{"compound": "Zn5Se3Te2", "space_group": "R3m", "system": "neutral Te interstitial, 40-atom cell, from the pure elements", "method": "PET-OMat-S (machine-learned potential)", "E_f [eV]": 2.50}
{"compound": "Pb5SnSe6", "space_group": "P-3m1", "system": "neutral Pb vacancy (site 1 of 3), 36-atom cell, from the pure elements", "method": "HSE06 hybrid DFT", "remark": "doubtful: it includes the strain energy of another functional's geometry", "E_f [eV]": 2.06}